Computed values

PBEsol+SOC gives substitutional gadolinium on the ruthenium site in pyrite-type ruthenium oxide (1 in 8) an electronic density of states near the Fermi level (within about 0.4 eV) of 0.591 states/eV per atom, a net spin magnetisation per cell of 6.681 Bohr magnetons, a maximum spin magnetic moment on a single atom of 6.678 Bohr magnetons and a maximum absolute site-resolved orbital moment m_orb of 0.019 Bohr magnetons.
r2SCAN meta-GGA predicts that W in Pm-3n has an electronic density of states near the Fermi level (within about 0.4 eV) of 0.384 states/eV per atom.
DFT-LDA gives substitutional sulfur on the tellurium site in cubic Pd3Te4 (palladium telluride) in Fd-3m, no. 227 (12.5% S) an electronic density of states near the Fermi level (within about 0.4 eV) of 0.547 states/eV per atom.
HSE03 gives tetragonal HfTaSi (hafnium tantalum silicide) in P4/mbm, no. 127 an electronic density of states near the Fermi level (within about 0.4 eV) of 0.425 states/eV per atom.
r2SCAN+SOC predicts that substitutional tungsten on the molybdenum site (next to 2 Mo and 6 Ta) in orthorhombic intermetallic Ta5Mo3 in Pmm2, no. 25 (1 in 12) has an electronic density of states near the Fermi level (within about 0.4 eV) of 0.877 states/eV per atom.
AM05 predicts that substitutional bismuth on the lead site in tetragonal Cs2PbCrCl6 (cesium lead chromium chloride) in I4/m, no. 87 (1 in 4) has an electronic density of states near the Fermi level (within about 0.4 eV) of 0.171 states/eV per atom, a spin polarization near the Fermi level of 99.54 %, a net spin magnetisation per cell of 17 Bohr magnetons and a maximum spin magnetic moment on a single atom of 3.658 Bohr magnetons.
r2SCAN+SOC predicts that trigonal TaWC (tantalum tungsten carbide) in P-3m1, no. 164 has an electronic density of states near the Fermi level (within about 0.4 eV) of 0.334 states/eV per atom.
r2SCAN+SOC gives the (100) surface of PtIn5 in P21/m (4.2 Å film) an electronic density of states near the Fermi level (within about 0.4 eV) of 0.597 states/eV per atom.
r2SCAN meta-GGA predicts that Nb substituting for Hf (site 1 of 3) in Hf3Ti2Se9Te in P3m1 (1 in 9) has an electronic density of states near the Fermi level (within about 0.4 eV) of 0.282 states/eV per atom.
r2SCAN+SOC predicts that Zn substituting for Sn in CaPtSn in P31m (1 in 9) has an electronic density of states near the Fermi level (within about 0.4 eV) of 0.437 states/eV per atom.
HSE06 hybrid DFT gives PdNiSb4 in P21/c an electronic density of states near the Fermi level (within about 0.4 eV) of 0.290 states/eV per atom.
r2SCAN meta-GGA predicts that a neutral silicon antisite on the aluminum site in orthorhombic Fe5Al2Si (iron aluminum silicide) in Fmmm, no. 69 (32-atom cell) (remark: doubtful: the average over energy may be far from the value at the Fermi level itself, and can even change the other way) has an electronic density of states near the Fermi level (within about 0.4 eV) of 0.538 states/eV per atom.
mBEEF gives a neutral nickel-site vacancy in hexagonal intermetallic TaNi3 in P63/mmc, no. 194 (24-atom cell) an electronic density of states near the Fermi level (within about 0.4 eV) of 0.543 states/eV per atom.
DFT-LDA predicts that monoclinic InSb5Te9 in Cm, no. 8 has an electronic density of states near the Fermi level (within about 0.4 eV) of 0.188 states/eV per atom.
DFT (PBEsol) gives a neutral molybdenum-site vacancy in tetragonal intermetallic Sc2MoGa5 in I4mm, no. 107 (32-atom cell) an electronic density of states near the Fermi level (within about 0.4 eV) of 0.440 states/eV per atom.
DFT-LDA gives a neutral yttrium self-interstitial in tetragonal intermetallic YNbSn in P4/nmm, no. 129 (24-atom cell) an electronic density of states near the Fermi level (within about 0.4 eV) of 0.749 states/eV per atom.
OFR2 predicts that substitutional titanium on the gallium site in L12 Fe3Ga (11.1% Ti) (remark: doubtful) has an electronic density of states near the Fermi level (within about 0.4 eV) of 0.609 states/eV per atom, a spin polarization near the Fermi level of -35.02 %, a net spin magnetisation per cell of 61.16 Bohr magnetons and a maximum spin magnetic moment on a single atom of 2.361 Bohr magnetons.
r2SCAN+D3(BJ) predicts that monoclinic Sc4CNS2 in P2/m, no. 10 has an electronic density of states near the Fermi level (within about 0.4 eV) of 0.244 states/eV per atom.
DFT-LDA gives substitutional magnesium on the titanium site in hexagonal intermetallic TiGa6 in P63/mmc, no. 194 (1 in 6) an electronic density of states near the Fermi level (within about 0.4 eV) of 0.381 states/eV per atom.
DFT (PBEsol) predicts that In substituting for Al in YSc2Al in P4mm (1 in 8) has an electronic density of states near the Fermi level (within about 0.4 eV) of 1.191 states/eV per atom.
HSE06 hybrid DFT predicts that a neutral lanthanum-site vacancy (next to 10 Ge, 4 Pd and 1 Rh) in monoclinic La2RhPdGe4 (lanthanum rhodium palladium germanide) in Pm, no. 6 (32-atom cell) has an electronic density of states near the Fermi level (within about 0.4 eV) of 0.393 states/eV per atom.
HSEsol predicts that tetragonal intermetallic Ti6TaMoCu4 in I4/mmm, no. 139 has an electronic density of states near the Fermi level (within about 0.4 eV) of 0.927 states/eV per atom and a frequency of the highest optical mode at Γ in the computed cell of 280.2 cm^-1.
r2SCAN meta-GGA predicts that orthorhombic intermetallic Co3Ni2Ag3 in Cmmm, no. 65 has an electronic density of states near the Fermi level (within about 0.4 eV) of 0.741 states/eV per atom, a spin polarization near the Fermi level of -62.96 %, a maximum spin magnetic moment on a single atom of 2.065 Bohr magnetons and an orbital part of the moment on the most strongly magnetic element of 0.080 Bohr magnetons.
r2SCAN meta-GGA predicts that a neutral C vacancy (next to 5 Hf and 1 Zr) in Hf3Zr2C2N3 in I4mm (50-atom cell) has an electronic density of states near the Fermi level (within about 0.4 eV) of 0.252 states/eV per atom.